First-principles data

compound  space group  system  method  remark  result
α-gallium(III) nitride  -  Be_{i}–Li_{Ga}, spin magnetic moments of 1 and 0 μB in charge states +1 and 0, respectively  HSE06 + one-dimensional multiphonon theory  it has rearranged away from the named sites; the same atoms are lower as another defect; near or past the s-wave limit, so it only shows fast capture; such values missed their lab check badly, and real capture can be far faster  σ_p(T = 300 K) for direct multiphonon capture of a hole at a defect of charge 0 1.1e-14 cm²; σ_p(T = 450 K) for direct multiphonon capture of a hole at a defect of charge 0 1.1e-14 cm²; nonradiative hole capture coefficient at 300 K, direct multiphonon emission, for a centre initially in charge state 0 1.1e-07 cm³/s; local Arrhenius activation energy of the cross-section for capturing a hole at charge 0, near 300 K 0.00 eV
hafnium dioxide (HfO2)  Pca2_1, orthorhombic  C_{O}, O site with Hf coordination number 4 and average bond distance 2.18 Å, supercell moment 0 μB for charge +2, 1 μB for charge +1, metastable atomic arrangement for charge +2  HISS + one-dimensional multiphonon theory with HSE06 coupling  from an extrapolated curve; other routes probably dominate; depends on where the coupling is taken; such values missed their lab check badly, and real capture can be far faster  direct multiphonon electron capture cross-section at 300 K, charge state +2 6.8e-23 cm²
diamond cubic Si  Fd-3m  B on Si's site next to interstitial Cr, net spin 4 μB at charge +1 and 5 μB at charge 0  HISS + one-dimensional multiphonon theory with HSE06 coupling  from an extrapolated curve; such values missed their lab check badly, and real capture can be far faster  σ_p(T = 300 K) for direct multiphonon capture of a hole at a defect of charge 0 8.7e-17 cm²
wurtzite aluminium nitride  -  V_{N}–Zn_{Al}, spin magnetic moments of 1 and 0 μB in charge states +1 and 0, respectively  HISS + one-dimensional multiphonon theory with HSE06 coupling  depends on where the coupling is taken; such values missed their lab check badly, and real capture can be far faster  σ_p(T = 300 K) for direct multiphonon capture of a hole at a defect of charge 0 1.7e-17 cm²
indium gallium zinc oxide (InGaZnO4)  P2/m, monoclinic  V_{Zn}–W_{In}, cation-ordered structure, In site coordinated by 6 O, average distance 2.19 Å, total magnetic moment 1 μB for q = +2 and 0 μB for q = +1  HISS + one-dimensional multiphonon theory with HSE06 coupling  other routes probably dominate; such values missed their lab check badly, and real capture can be far faster  direct multiphonon electron capture cross-section at 300 K, charge state +2 1.8e-21 cm²
ZB gallium(III) arsenide  -  V_{As}–O_{As}, total spin moment of 1 μB in the -1 charge state and 0 μB in the -2 charge state, with a metastable structure in the -1 charge state  HSE06 + one-dimensional multiphonon theory  one charge is never the lowest (negative U); the same atoms are lower as another defect; one vibration describes it poorly; such values missed their lab check badly, and real capture can be far faster  direct multiphonon electron capture cross-section at 300 K, charge state -1 1.2e-16 cm²; direct multiphonon electron capture cross-section at 150 K, charge state -1 2.6e-17 cm²; direct multiphonon electron capture cross-section at 450 K, charge state -1 1.8e-16 cm²; direct multiphonon electron capture coefficient at 300 K for the defect in charge state -1 5.6e-09 cm³/s; thermal activation energy of σ_n near 300 K, electron capture at q = -1 0.03 eV
beta-trisilicon tetranitride  -  Ti_{Si}–Mg_{Si}, spin magnetic moments of 1 and 0 μB in charge states -1 and -2, respectively  r²SCAN + one-dimensional multiphonon theory with HSE06 coupling  from an extrapolated curve; near or past the s-wave limit, so it only shows fast capture; such values missed their lab check badly, and real capture can be far faster  σ_p(T = 300 K) for direct multiphonon capture of a hole at a defect of charge -2 2.5e-13 cm²
bixbyite indium sesquioxide  Ia-3, cubic  Co_{In}, In site with O coordination number 6 and average bond distance 2.18 Å, supercell moment 1 μB for charge +1, 2 μB for charge 0, metastable atomic arrangement for charge 0  DD-r²SCAN + one-dimensional multiphonon theory with HSE06 coupling  a lower electronic state was found; from an extrapolated curve; other routes probably dominate; depends on where the coupling is taken; such values missed their lab check badly, and real capture can be far faster  direct multiphonon electron capture cross-section at 300 K, charge state +1 2e-17 cm²
β-gallia  C2/m, monoclinic  V_{Ga}–N_{O}, 4 O around the Ga site (mean 1.84 Å) and 3 Ga around the O site (mean 1.87 Å), M = 0 μ_B for charge +2, 1 μ_B for charge +1  HSE06 + one-dimensional multiphonon theory  one charge is never the lowest (negative U); the same atoms are lower as another defect; it has rearranged away from the named sites; the host also self-traps holes; the repulsion is overstated; depends on where the coupling is taken; such values missed their lab check badly, and real capture can be far faster  σ_p(T = 300 K) for direct multiphonon capture of a hole at a defect of charge +1 3.2e-22 cm²; σ_p(T = 150 K) for direct multiphonon capture of a hole at a defect of charge +1 4.2e-24 cm²; σ_p(T = 450 K) for direct multiphonon capture of a hole at a defect of charge +1 3.6e-21 cm²; nonradiative hole capture coefficient at 300 K, direct multiphonon emission, for a centre initially in charge state +1 1.9e-15 cm³/s; local Arrhenius activation energy of the cross-section for capturing a hole at charge +1, near 300 K 0.16 eV
quartz (silicon dioxide)  P3_221, trigonal  C_{O}–As_{Si}, total spin moment of 0 μB in the -1 charge state and 1 μB in the -2 charge state, with a metastable structure in the -1 charge state  DD-r²SCAN + one-dimensional multiphonon theory with HSE06 coupling  it has rearranged away from the named sites; one charge is never the lowest (negative U); the pair isn't bound at some charges; the repulsion is overstated; such values missed their lab check badly, and real capture can be far faster  direct multiphonon electron capture cross-section at 300 K, charge state -1 4.3e-22 cm²
tetragonal strontium titanium oxide  I4/mcm, tetragonal  Au_{Ti}, spin magnetic moments of 1 and 0 μB in charge states 0 and -1, respectively  r²SCAN + one-dimensional multiphonon theory with HSE06 coupling  one charge is never the lowest (negative U); depends on the cell's size; may include a distortion of the host itself; other routes probably dominate; near or past the s-wave limit, so it only shows fast capture; depends on where the coupling is taken; such values missed their lab check badly, and real capture can be far faster  σ_p(T = 300 K) for direct multiphonon capture of a hole at a defect of charge -1 1.7e-14 cm²
zinc-blende GaP  F-43m  Pt on Ga's site, net spin 2 μB at charge +1 and 3 μB at charge 0  r²SCAN + one-dimensional multiphonon theory with HSE06 coupling  the spin is unsure; from an extrapolated curve; such values missed their lab check badly, and real capture can be far faster  σ_p(T = 300 K) for direct multiphonon capture of a hole at a defect of charge 0 1.2e-14 cm²
monoclinic zirconium oxide  -  N_{O}, O site with Zr coordination number 3 and average bond distance 2.09 Å, supercell moment 0 μB for charge +3, 1 μB for charge +2, metastable atomic arrangement for charge +3  DD-r²SCAN + one-dimensional multiphonon theory with HSE06 coupling  one charge is never the lowest (negative U); a lower electronic state was found; the host also self-traps holes; the repulsion is overstated; such values missed their lab check badly, and real capture can be far faster  σ_p(T = 300 K) for direct multiphonon capture of a hole at a defect of charge +2 3.4e-19 cm²
3C-carborundum  F-43m, cubic  Ag_{Si}, spin magnetic moments of 2 and 1 μB in charge states -1 and -2, respectively  r²SCAN + one-dimensional multiphonon theory with HSE06 coupling  the spin is unsure; one charge would lose its carrier to a band; from an extrapolated curve; other routes probably dominate; such values missed their lab check badly, and real capture can be far faster  σ_p(T = 300 K) for direct multiphonon capture of a hole at a defect of charge -2 8.2e-24 cm²
α-aluminium oxide  R-3c, rhombohedral  C_{O}, spin magnetic moments of 0 and 1 μB in charge states +2 and +1, respectively  r²SCAN + one-dimensional multiphonon theory with HSE06 coupling  it has rearranged away from the named sites; a lower electronic state was found; one charge is never the lowest (negative U); from an extrapolated curve; other routes probably dominate; such values missed their lab check badly, and real capture can be far faster  direct multiphonon electron capture cross-section at 300 K, charge state +2 5.1e-17 cm²
rhombohedral LaAlO3  R-3c  Bi on Al's site, net spin 0 μB at charge +2 and 1 μB at charge +1  r²SCAN + one-dimensional multiphonon theory with HSE06 coupling  one charge is never the lowest (negative U); from an extrapolated curve; other routes probably dominate; such values missed their lab check badly, and real capture can be far faster  direct multiphonon electron capture cross-section at 300 K, charge state +2 4.5e-19 cm²